Calculated properties

With r²SCAN ΔSCF on r²SCAN+rVV10 geometries, we obtain for a C atom (in C5HF6O2; bonded to O and 2 C; one of 2 alike) of reacted hexafluoroacetylacetone (enol) (split into C5HF6O2 (on Si) and H (on O)) on dehydrated amorphous SiO2 with strained, exposed Si sites and 1.4 free OH/nm² (at a coverage of 0.69/nm²) (remark: not checked against measurements; one small patch, and a learned potential made the glass; the surface is metastable, as it has a lower form; other products may be lower) a C 1s core-level shift vs. gas-phase hexafluoroacetylacetone (reference C bonded to O and 2 C, 1.31, 1.36 and 1.52 Å from its non-H neighbours) of -0.54 eV, an initial-state part of the C 1s shift (relative to C bonded to O and 2 C in gaseous Hhfac, 1.31, 1.36 and 1.52 Å from its heavy neighbours) of -0.12 eV and a final-state (screening) part of the C 1s shift (relative to C bonded to O and 2 C in gaseous Hhfac, 1.31, 1.36 and 1.52 Å from its heavy neighbours) of -0.42 eV.
With HSE06 ΔSCF on r²SCAN+rVV10 geometries, we obtain for a C atom (in C2H6N; bonded to 3 H and N; C-N 1.43 Å) of reacted Zr(NMe2)4 (split into C6H18N3Zr (on O and Zr) and C2H6N (on Zr)) on clean monoclinic ZrO2(-111) surface (at a coverage of 0.75/nm²) (remark: not checked against measurements; other products may be lower) a C 1s core-electron binding energy shift (ΔCEBE) from C attached to 3 H and one N in gaseous Zr(N(CH3)2)4 of -0.61 eV.
Calculations on a C atom (bonded to 3 H and Al, and to Ti of the surface; one of 2 alike) of intact adsorbed AlMe2(OiPr) on clean C54-TiSi2(001) (at a coverage of 0.64/nm²) with PBEsol ΔSCF on r²SCAN+rVV10 geometries (remark: not checked against measurements; the thin slab distorts; the surface is metastable, as it has a lower form; a bond of the surface opens) yield a C 1s binding energy shift relative to C bonded to 3 H and Al in gas-phase dimethylaluminum isopropoxide, after adding the work function of the adsorbate-free surface of -1.67 eV.
Calculations on a C atom (bonded to O and 2 C; one of 2 alike) of intact adsorbed acetylacetone (enol) on pristine copper (111) substrate (at a coverage of 1.14/nm²) with PBEsol ΔSCF on r²SCAN+rVV10 geometries (remark: not checked against measurements) yield a core-level C 1s binding-energy shift (relative to C bonded to O and 2 C in gaseous Hacac, 1.25, 1.43 and 1.50 Å from its heavy neighbours, after adding the adsorbate-free surface's work function) of -2.07 eV.
Calculations on a C atom (bonded to H, 2 C and Ru, and to Mo of the surface; C-C 1.42 to 1.51 Å, C-Ru 2.23 Å, C-surface Mo 2.19 Å) of intact adsorbed (benzene)(1,3-cyclohexadiene)ruthenium on pristine molybdenum (110) substrate (at a coverage of 0.89/nm²) with PBEsol ΔSCF on r²SCAN+rVV10 geometries (remark: not checked against measurements; partly dissociated, with a bond stretched by over 18%) yield a core-level C 1s binding-energy shift (relative to C bonded to H, 2 C and Ru in gaseous Ru(C6H6)(chd), 1.42, 1.43 and 2.13 Å from its heavy neighbours, after adding the adsorbate-free surface's work function) of -0.17 eV.
Calculations on a C atom (bonded to 3 Si at 1.78 to 1.79 Å; 0.0 Å from the defect's centre; 0.7 Å into the 4H-SiC from the interface) at a C dangling bond (backed by three Si) (charge -1; 0.7 Å into the 4H-SiC from the interface) in a stack of nitrided SiO2 on 4H-SiC(11-20) with HSE06 ΔSCF (remark: atoms' shifts narrowly missed their lab check; one small model of the interface) yield a C 1s core-level shift relative to the same atom in the defect-free structure of -2.51 eV.
Calculations on a C atom (bonded to H and 2 C; one of 3 alike) of intact adsorbed pyridine on p(2×2) asymmetric-dimer phase of clean Si0.5Ge0.5(100) (at a coverage of 0.82/nm²) with r²SCAN ΔSCF on r²SCAN+rVV10 geometries (remark: not checked against measurements; one random arrangement of the alloy; less sure, as electrons probably drifted into a level that the hole pulls down) yield a core-level C 1s binding-energy shift (relative to C bonded to H and 2 C in gaseous pyridine, 1.39 and 1.39 Å from its heavy neighbours) of -0.26 eV and a final-state (screening) part of the C 1s shift (relative to C bonded to H and 2 C in gaseous pyridine, 1.39 and 1.39 Å from its heavy neighbours) of -2.14 eV.
With r²SCAN ΔSCF on r²SCAN+rVV10 geometries, we obtain for a C atom (in C8H10O2Ru; bonded to 3 H and C; one of 2 alike) of the adsorbed product of the step Ru(dmbd)(CO)3 → Ru(dmbd)(CO)2* + CO (dmbd = 2,3-dimethylbutadiene) on hydroxylated (0001) surface of α-Al2O3 with a bridging OH density of 15.3 nm⁻² (at a coverage of 0.73/nm²) (remark: not checked against measurements; the product may have lower forms) a core-level C 1s binding-energy shift (relative to C bonded to 3 H and C in gaseous Ru(dmbd)(CO)3) of -1.08 eV, an initial-state part of the C 1s shift (relative to C bonded to 3 H and C in gaseous Ru(dmbd)(CO)3) of -0.45 eV and a final-state (screening) part of the C 1s shift (relative to C bonded to 3 H and C in gaseous Ru(dmbd)(CO)3) of -0.63 eV.
With HSE06 ΔSCF on r²SCAN+rVV10 geometries, we obtain for a C atom (in C5H8InO3; bonded to O and 2 C; one of 2 alike) of the adsorbed product of the step O-In(acac)2* + H2O → O-In(OH)(acac)* + Hacac (earlier: In(acac)3 binds at O-H and loses acac as Hacac) on amorphous InGaZnO4 with 6.9 OH per nm² (coverage 0.86 per nm²) (remark: not checked against measurements; one small patch, and a learned potential made the glass; the surface is metastable, as it has a lower form; the product may have lower forms) a core-level C 1s binding-energy shift (relative to C bonded to O and 2 C in gaseous In(acac)3) of -0.43 eV.
With RPBE ΔSCF on r²SCAN+rVV10 geometries, we obtain for a C atom (bonded to 3 H and C; one of 4 alike) of intact adsorbed Hf(NEtMe)4 on uncovered (111) face of CoSi2 with a terminal silicon–cobalt–silicon trilayer (at a coverage of 0.91/nm²) (remark: not checked against measurements; the hole is probably overscreened in this small cell) a core-level C 1s binding-energy shift (relative to C bonded to 3 H and C in gaseous Hf(NEtMe)4, after adding the adsorbate-free surface's work function) of 0.45 eV.
With HSE06 ΔSCF on r²SCAN+rVV10 geometries, we obtain for a C atom (in C9H10O2Ru; bonded to O and Ru, and to N of the surface) of reacted RuCpEt(CO)2 (inserted into a surface Si-N bond) on amorphous Si3N4 bearing 4.3 NH2 groups and 4.3 NH groups per square nanometer (at a coverage of 0.86/nm²) (remark: not checked against measurements; one small patch, and a learned potential made the glass; the surface is metastable, as it has a lower form; other products may be lower) a core-level C 1s binding-energy shift (relative to C bonded to O and Ru in gaseous RuCpEt(CO)2) of -2.40 eV.
Calculations on a C atom (in C2H5Al; bonded to 2 H, C and Al) of reacted AlEt3 (split into C2H5Al (on W) and 2 × C2H5 (on W)) on pristine tungsten (110) substrate (at a coverage of 0.88/nm²) with r²SCAN ΔSCF on r²SCAN+rVV10 geometries (remark: not checked against measurements; other products may be lower; a charge-transfer final state, so the main line may lie higher) yield a core-level C 1s binding-energy shift (relative to C bonded to 2 H, C and Al in gaseous AlEt3, after adding the adsorbate-free surface's work function) of -0.76 eV and a final-state (screening) part of the C 1s shift (relative to C bonded to 2 H, C and Al in gaseous AlEt3, after adding the adsorbate-free surface's work function) of -1.94 eV.
Calculations on a C atom (bonded to 4 C at 1.54 to 1.55 Å; 1.2 Å into the diamond from the interface) in a stack of SiO2 on diamond(111) with PBEsol ΔSCF on HSE06 geometries (remark: atoms' shifts narrowly missed their lab check; one small model of the interface) yield a core-level C 1s binding-energy shift (relative to the mean line inside the diamond) of -0.21 eV, an initial-state part of the C 1s shift (relative to the mean line inside the diamond) of -0.30 eV and a final-state (screening) part of the C 1s shift (relative to the mean line inside the diamond) of 0.09 eV.
With r²SCAN ΔSCF on r²SCAN+rVV10 geometries, we obtain for a C atom (in C6H18HfN3; bonded to 3 H and N; one of 6 alike) of the adsorbed product of the step O-H* + HfCp(NMe2)3 → O-Hf(NMe2)3* + CpH on hydroxylated monoclinic HfO2(-111), with 2.3 terminal OH and 2.3 bridging OH per nm² (coverage 0.76 per nm²) (remark: not checked against measurements; the product may have lower forms) a C 1s binding energy shift vs. C bound to 3 H and N in HfCp(NMe2)3 vapor of -0.03 eV, an initial-state contribution to ΔEB(C 1s), referenced to the C site with one N and 3 H neighbors in Hf(C5H5)(NMe2)3(g) of 0.69 eV and a core-hole screening contribution to the C 1s BE shift (referenced to C with 3 H and one N as bonded neighbors in HfCp(NMe2)3 vapor) of -0.72 eV.
With r²SCAN ΔSCF on r²SCAN+rVV10 geometries, we obtain for a C atom (bonded to O and 2 C, and to Ru of the surface) of intact adsorbed acetone on bare Ru(0001) (coverage 0.99 per nm²) (remark: not checked against measurements) a core-level C 1s binding-energy shift (relative to C bonded to O and 2 C in gaseous acetone, after adding the adsorbate-free surface's work function) of -3.47 eV, an initial-state part of the C 1s shift (relative to C bonded to O and 2 C in gaseous acetone, after adding the adsorbate-free surface's work function) of 0.71 eV and a final-state (screening) part of the C 1s shift (relative to C bonded to O and 2 C in gaseous acetone, after adding the adsorbate-free surface's work function) of -4.18 eV.
With PBEsol ΔSCF on r²SCAN geometries, we obtain for substitutional Nb in diamond (carbon) (charge +1, atom: C with 3 C at 1.53 Å and 1 Nb at 2.11 Å, 2.1 Å from the defect) (remark: such values missed their lab check) a C 1s core-electron binding energy shift (ΔCEBE) relative to the pristine lattice of -0.78 eV.